Calculated properties

| Formula | Theory | Remark | Result |
|---|---|---|---|
| reaction TiCpCl2* → TiCl2* + (Cp)* on N/Ti-terminated TiN(100) | rev-vdW-DF2 | DFT didn't follow the whole path | Ti-C bond length in the transition state (breaking bond) 3.11 Å; imaginary frequency of the transition state (magnitude, rigid slab) 108 cm-1; net Bader charge of the adsorbate at the transition state -0.62 e; ZPE correction to the forward barrier -0.08 eV |
| the reaction TiCpCl3* + H* → TiCl3* + CpH* on Si-terminated TiSi(210) (axes b < c < a) | rev-vdW-DF2 | the saddle is only one stage's, and another may be higher; a lower path, on which other bonds change too, may exist; a much lower path may exist; DFT didn't follow the whole path | Ti-C bond length in the transition state (breaking bond) 2.35 Å; r(C···H) of the newly forming bond in the transition structure 1.52 Å; imaginary frequency of the transition state (magnitude, rigid slab) 966 cm-1; net Bader charge of the adsorbate at the transition state -1.01 e; ZPE correction to the forward barrier -0.12 eV |
| the reaction Ti(C2H5)I3* + H* → TiI3* + C2H6* on Al-terminated γ-TiAl(110) | rev-vdW-DF2 | a much lower path may exist | Ti-C bond length in the transition state (breaking bond) 2.26 Å; r(C···H) of the newly forming bond in the transition structure 1.55 Å; imaginary frequency of the transition state (magnitude, rigid slab) 730 cm-1; net Bader charge of the adsorbate at the transition state -1.34 e; ZPE correction to the forward barrier -0.02 eV |
| the reaction Ti(N(CH3)2)2(Cp)* → Ti(N(CH3)2)2* + (Cp)* on Si-terminated C54-TiSi2(111) | rev-vdW-DF2 | the barrier may be too low, as DFT didn't follow the whole path; DFT didn't follow the whole path | Ti-C bond length in the transition state (breaking bond) 2.85 Å; imaginary frequency of the transition state (magnitude, rigid slab) 57 cm-1; net Bader charge of the adsorbate at the transition state -0.27 e; ZPE correction to the forward barrier -0.10 eV |
| reaction Ti(N(CH3)2)2(Cp)* → Ti(N(CH3)2)2* + (Cp)* on Al-terminated Al3Ti(110) | rev-vdW-DF2 | the saddle has no imaginary mode on a rigid slab; a much lower path may exist; DFT didn't follow the whole path | Ti-C bond length in the transition state (breaking bond) 3.91 Å; net Bader charge of the adsorbate at the transition state -1.22 e; ZPE correction to the forward barrier -0.14 eV |